DFT results

According to r²SCAN+rVV10, C₁₃H₇F₄N (P2₁) has a conduction-band density-of-states effective mass of 8.3 m₀, a CB effective density of states at room temperature of 6e+20 per cm³, an E_CB2 − E_CB1 of 0.00 eV, a mh* of 4.9 m₀, a hole DOS mass mdh of 7.3 m₀ and a valence band effective density of states Nv at room temperature of 5e+20 per cm³. According to DFT-r2SCAN, Pt₂CrAl (P4/mmm) has a R at λ = 450 nm of 53 %, a R at λ = 550 nm of 61 %, a R at λ = 633 nm of 59 % and a R at λ = 650 nm of 59 %. According to DFT-r2SCAN, Ca₃La₃Ge₄ (Amm2) has an imaginary part of the dielectric constant due to interband transitions at 3 eV of 12 and an imaginary part of the dielectric constant due to interband transitions at 5 eV of 8.1. At the r²SCAN+U+rVV10 level, Tl₄VCl₇ (C2/m) shows an electric field gradient Vzz at V of -5.23 ×10²¹ V/m², a η of the EFG at V of 0.16, a magnitude of the V quadrupole coupling constant of 6.57 MHz and a highest pure quadrupole resonance frequency of vanadium of 1.41 MHz. At the r²SCAN+rVV10 level, Sr₇Br₂Cl₁₂ (P6̄) shows an electron effective mass m* of 0.52 m₀. According to DFT-r2SCAN, HfTiNbAu (P4mm) has a C11 of 178 GPa, a C12 of 145 GPa, a C13 of 121 GPa, a C33 of 187 GPa, a C44 of 64.7 GPa and a C66 of 56.8 GPa. According to r²SCAN+rVV10, C₆H₈Cl₂O₄Pb₂ (P2₁/c) has a calculated change in the smallest direct energy gap per unit volumetric strain of 3.15 eV and a bulk modulus of elasticity of 31.4 GPa. According to r²SCAN+rVV10, AlSnSe (R-3m) has an Al 3p contribution to N(EF) in states per eV per Al atom of 0.15, a Sn 5s contribution to N(EF) in states per eV per Sn atom of 0.020, a Sn 5p contribution to N(EF) in states per eV per Sn atom of 0.21 and a Se 4p contribution to N(EF) in states per eV per Se atom of 0.059.